First-principles data

| formula | symmetry | method | result |
|---|---|---|---|
| CsZr3F13 | P63mc | r²SCAN | volumetric mass density 4.15 g/cm^3; decomposition energy ΔEd (compound minus competing phases) 26 meV/atom; cohesive energy 5.65 eV atom⁻¹ |
| GeNb2O7 | P21/c | r2SCAN+rVV10 | volumetric mass density 5.68 g/cm^3; decomposition energy ΔEd (compound minus competing phases) 73 meV/atom; cohesive energy 6.30 eV atom⁻¹ |
| yttrium monocarbide (YC) | C2/m | r2SCAN+rVV10 | volumetric mass density 5.01 g/cm^3; decomposition energy ΔEd (compound minus competing phases) 33 meV/atom; cohesive energy 6.47 eV atom⁻¹; DOS at the Fermi level 0.31 per eV per atom |
| BaSrY2S5 | C2/m | r²SCAN | volumetric mass density 3.95 g/cm^3; decomposition energy ΔEd (compound minus competing phases) 37 meV/atom; cohesive energy 5.43 eV atom⁻¹ |